Calculated properties

| crystal | theory | remark | shortest bond from adsorbate Ir to surface Si [Å] | shortest bond from adsorbate Ir to surface Ir [Å] | shortest bond from adsorbate C to surface Ir [Å] | longest Ir-C bond length within the adsorbate [Å] | longest C-C bond length within the adsorbate [Å] | C-O bond length within the adsorbate [Å] |
|---|---|---|---|---|---|---|---|---|
| IrCp(CO) adsorbed on Si-terminated IrSi(011) (axes b < a < c) | rev-vdW-DF2 | some starts fell apart, so it may be short-lived | 2.32 | 2.78 | 2.21 | 2.18 | 1.49 | 1.16 |